Simulation summary

We ran r2SCAN on cubic Ca2Sn (space group Fm-3m) and found that its mass density is 3.08 g/cm3, its energy above the convex hull of competing phases is 12 meV per atom and its cohesive energy is 3.23 eV atom⁻¹. When Ca2Sn (Pnma) is measured, the density is 3.47 g/cm³ (single crystal, 273 K).